Simulation summary

Within r2SCAN, Zr-doped InP (F-43m, 6.1×10²⁰ cm⁻³, 3.12% of In sites substituted) (periodic array of neutral dopants, at the undoped r2SCAN+rVV10 lattice, site symmetry -42m) (remark: not checked against measurements; another form is close in energy, and other methods may prefer it) is found to have an avg. NN bond length at the Zr atom of 2.549 Å, a displacement of the Zr atom from its ideal lattice site of 0.00 Å, a net magnetic moment per dopant of 0.93 μ_B, an average nearest-neighbor distance of the replaced atom in the undoped crystal of 2.549 Å, a mean lattice strain Δa/a on cell relaxation of 0.072 % and a ratio of linear lattice strain to dopant concentration, ε/N of 1.17 Å^3.